DFT results

- Ag3O (space group #162): r²SCAN intrinsic resistivity at 300 K 56.3 μΩ-cm
- BaPdGe (space group #198): PBEsol intrinsic resistivity at 300 K 52.3 μΩ-cm